1. monoclinic HfO2 (P21/c), Si on Hf's site next to Ta on Hf's site, charge -1, atom: Si with 3 O at 1.75 to 1.81 Å, part of the defect: r2SCAN meta-GGA ground-state q_Bader(Si) 1.90 e
2. CoSi₂(111) (bare, Si-Co-Si termination), surface Si atom (bonded to 3 Co and Si, and to Ni of the adsorbate; 0.1 Å above the adsorbate-free surface's top heavy atom) beside intact adsorbed NiCp2, surface coverage 0.91 nm⁻²: r2SCAN on r2SCAN+rVV10 geometries (remark: partly dissociated, with a bond stretched by over 18%) Bader atomic charge q(Si) in the electronic ground state 0.58 e, Si Bader charge (core-hole state, incl. hole charge) -0.37 e
3. RhAl (Pm-3m), Si on Al's site: r2SCAN meta-GGA Bader charge on Si 0.71 e, local magnetic moment on Si 0 Bohr magnetons, relaxation volume -1.1 Å³, shortest Si-Rh interatomic distance 2.53 Å, shortest Si-Al interatomic distance 3.00 Å
4. 4H-silicon carbide, germanium substitutional on silicon complexed with a carbon vacancy defect, 4H polytype, charge 0, on the C site with 4 Si at 1.89 Å and the Si site with 4 C at 1.89 to 1.90 Å, atom: Si with 3 C at 1.87 to 1.99 Å, 1.9 Å from the defect: r2SCAN meta-GGA (remark: the vacancy's electrons may be shared out unevenly) ground-state q_Bader(Si) 1.99 e, Δq_Bader(Si) relative to the pristine bulk -0.77 e
5. fluorinated wurtzite ZnO(10-10), with 11.9 F per nm², Si atom (bonded to 2 N and 2 C) of intact adsorbed SiMe2(NMe2)2, coverage 0.75 per nm²: r2SCAN on r2SCAN+rVV10 geometries (remark: the surface is metastable, as it has a lower form; a bond of the surface opens) Bader atomic charge q(Si) in the electronic ground state 2.90 e, Si Bader charge (core-hole state, incl. hole charge) 2.30 e, adsorbate Bader electron gain in the core-hole state (overstates charge transfer) 0.11
6. F/Si(100)-(2×1) (1 ML, one F per dimer atom), surface Si atom (bonded to H and 3 Si; 1.5 Å below the adsorbate-free surface's top heavy atom) beside reacted SiH3(NMe2) (split into C2H8FNSi (with F from the slab, with no bond to the surface) and H (on Si)), surface coverage 0.85 nm⁻²: r2SCAN on r2SCAN+rVV10 geometries (remark: other products may be lower) Bader atomic charge q(Si) in the electronic ground state 0.72 e, Si Bader charge (core-hole state, incl. hole charge) -0.72 e
7. bare Cu(100), Si atom (in C6H16NSi; bonded to 2 H and N, and to 4 Cu of the surface) of reacted SiH3(NiPr2) (split into C6H16NSi (on Cu) and H (on Cu)), coverage 0.99 per nm²: r2SCAN on r2SCAN+rVV10 geometries (remark: other products may be lower) Bader atomic charge q(Si) in the electronic ground state 1.84 e, Si Bader charge (core-hole state, incl. hole charge) 1.03 e, adsorbate Bader electron gain in the core-hole state (overstates charge transfer) 1.03
8. distorted form of the adsorbate-free c-TaN(100) surface, Si atom (bonded to 3 H and N) of intact adsorbed trisilylamine, surface coverage 0.65 nm⁻²: r2SCAN on r2SCAN+rVV10 geometries (remark: the thin slab distorts; the surface is metastable, as it has a lower form; at best metastable, as a reacted form is lower; a bond of the surface opens) Bader atomic charge q(Si) in the electronic ground state 2.73 e, Si Bader charge (core-hole state, incl. hole charge) 1.86 e, adsorbate Bader electron gain in the core-hole state (overstates charge transfer) 0.58
9. an extra Si atom in amorphous W50Si20N30, relaxed from the largest voids, mean over sites: r2SCAN meta-GGA (remark: a learned potential made the glass) electrons lost by Si at the lowest-barrier hop's transition state (Bader analysis) 0.64 e, atoms-in-molecules (AIM) volume of Si at the saddle of the easiest diffusion jump 11.6 Å³, magnetic moment of Si at the easiest hop's saddle 0 Bohr magnetons, NN distance of Si (saddle point, lowest-barrier hop) 2.08 Å
10. bare β-Ga2O3(010), Si atom (in H5Si2; bonded to 3 H and Si) of reacted Si2H6 (split into H5Si2 (on O) and H (on Ga)), coverage 0.73 per nm²: r2SCAN on r2SCAN+rVV10 geometries (remark: the surface is metastable, as it has a lower form; other products may be lower) Bader atomic charge q(Si) in the electronic ground state 1.76 e, Si Bader charge (core-hole state, incl. hole charge) 0.83 e, adsorbate Bader electron gain in the core-hole state (overstates charge transfer) 0.24
11. bare (111)-oriented iridium surface, Si atom (in a molecule with no bond to the surface; bonded to 3 Cl and Si; one of 2 alike) of intact adsorbed Si2Cl6, surface coverage 0.98 nm⁻²: r2SCAN on r2SCAN+rVV10 geometries (remark: at best metastable, as a reacted form is lower) Bader atomic charge q(Si) in the electronic ground state 2.18 e
12. AlN(101̄0) (clean surface), Si atom (in SiH3; bonded to 3 H, and to N of the surface) of the adsorbed product of the step SiH3(NiPr2) → SiH3* + NiPr2*, surface coverage 1.08 nm⁻²: r2SCAN on r2SCAN+rVV10 geometries (remark: the product may have lower forms) Bader atomic charge q(Si) in the electronic ground state 2.70 e, Si Bader charge (core-hole state, incl. hole charge) 1.96 e, adsorbate Bader electron gain in the core-hole state (overstates charge transfer) 0.44